First-principles data

r2SCAN meta-GGA predicts that the recoil ejection of HfCl from the surface of hydroxylated monoclinic HfO2(001), with 7.6 bridging OH per nm², then modified (OH replaced by Cl: 5.7 per nm²) (kick along the outward normal to the group HfCl as a whole with ligands that it shared with its neighbours, which has 4 Hf-O, 1 Hf-Cl and 1 Cl-Hf bonds to the surface and whose Hf lies 2.52 Å below the highest atom, 1.06 nm² cell at 0 K) has a mean Hf-O bond length between it and the substrate before the kick of 2.06 Å, an initial length of the Hf–Cl bond to the surface of 2.66 Å, an initial length of the Cl–Hf bond to the surface of 2.81 Å, a Hf-Cl bond length within the group before the kick of 2.46 Å, a total QTAIM charge of the group prior to recoil of 1.87 e and a Bader charge on the kicked Hf atom before the kick of 2.53 e.